Computed values

aminated monoclinic HfO2(001), with 3.8 bridging NH2 and 3.8 bridging OH per nm², surface O atom (bonded to 2 Hf, and to Hf of the adsorbate; 0.2 Å below the adsorbate-free surface's top heavy atom) beside reacted Hf(NMe2)4 (turned into C8H25HfN4 (with H from the slab, on N and O)), coverage 0.95 per nm² | r²SCAN on r²SCAN+rVV10 geometries (remark: the surface is metastable, as it has a lower form; other products may be lower) | ground-state q_Bader(O): -1.30 e | Bader charge on core-ionised O, counting the hole's positive charge: -0.79 e